{"formula": "Ir(111)/ZrO2(100) (polar orthorhombic hafnia structure) stack", "xc": "r2SCAN+rVV10", "interfacial separation [Å]": 1.93}
{"formula": "Pb(111) on ZrSiO4(101) (zircon structure)", "xc": "r2SCAN+rVV10", "interfacial separation [Å]": 2.69}
{"formula": "Hf(0001)/Pd2Si(11−21) (Fe2P type) stack", "xc": "r2SCAN+rVV10", "interfacial separation [Å]": 2.09}
{"formula": "Pd(001)/Si3N4(0001) (α-silicon nitride structure) stack", "xc": "r2SCAN+rVV10", "interfacial separation [Å]": 1.66}
{"formula": "Ni(111)/NaTaO3(120) (orthorhombic perovskite type) stack", "xc": "r2SCAN+rVV10", "interfacial separation [Å]": 1.32}
{"formula": "Ir(001) on NaCl(110) (rock salt structure)", "xc": "r2SCAN+rVV10", "interfacial separation [Å]": 2.57}
{"formula": "Ir(111)/Ni2Si(101) (Co2Si type) stack", "xc": "r2SCAN+rVV10", "interfacial separation [Å]": 1.82}
{"formula": "Bi(0001) on Ta2O5(111) (B-type pentoxide structure)", "xc": "r2SCAN+rVV10", "interfacial separation [Å]": 2.42}
{"formula": "Ni(111)/ThO2(110) (fluorite type) stack", "xc": "r2SCAN+rVV10", "interfacial separation [Å]": 2.17}
{"formula": "Re(0001)/LaInO3(100) (orthorhombic perovskite type) stack", "xc": "r2SCAN+rVV10", "interfacial separation [Å]": 1.25}
{"formula": "Cd(0001)/Sc2Si2O7(111) (thortveitite type) stack", "xc": "r2SCAN+rVV10", "interfacial separation [Å]": 2.58}
{"formula": "Ti(0001)/MgO(001) (rock salt type) stack", "xc": "r2SCAN+rVV10", "interfacial separation [Å]": 2.18}
{"formula": "Ru(0001)/BaO-terminated BaZrO3(001) (cubic perovskite type) stack", "xc": "r2SCAN+rVV10", "interfacial separation [Å]": 2.66}
{"formula": "Sb(0001)/HfO2(101) (tetragonal zirconia structure) stack", "xc": "r2SCAN+rVV10", "interfacial separation [Å]": 2.57}
{"formula": "Mg(0001)/Ni2Si(101) (Co2Si type) stack", "xc": "r2SCAN+rVV10", "interfacial separation [Å]": 1.87}
{"formula": "Pd(111)/LaGaO3(010) (orthorhombic perovskite type) stack", "xc": "r2SCAN+rVV10", "interfacial separation [Å]": 1.82}
{"formula": "Ir(001)/MgO(110) (rock salt type) stack", "xc": "r2SCAN+rVV10", "interfacial separation [Å]": 2.18}
{"formula": "Co(0001)/GeO2(100) (rutile structure) stack", "xc": "r2SCAN+rVV10", "remark": "the interface didn't stay intact", "interfacial separation [Å]": 1.24}
{"formula": "Mo(110) on LaOCl(001) (matlockite structure)", "xc": "r2SCAN+rVV10", "interfacial separation [Å]": 2.15}
{"formula": "Cu(111)/PbWO4(101) (scheelite type) stack", "xc": "r2SCAN+rVV10", "interfacial separation [Å]": 2.21}
{"formula": "Au(111) on ZnGa2O4(001) (spinel structure)", "xc": "r2SCAN+rVV10", "interfacial separation [Å]": 1.98}
{"formula": "NiAl(110)/NaF(001) (rock salt type) stack", "xc": "r2SCAN+rVV10", "interfacial separation [Å]": 2.27}
{"formula": "Cu(001)/LiCl(001) (rock salt type) stack", "xc": "r2SCAN+rVV10", "interfacial separation [Å]": 2.79}
{"formula": "RuAl(110)/HfO2(210) (polar orthorhombic hafnia structure) stack", "xc": "r2SCAN+rVV10", "interfacial separation [Å]": 1.76}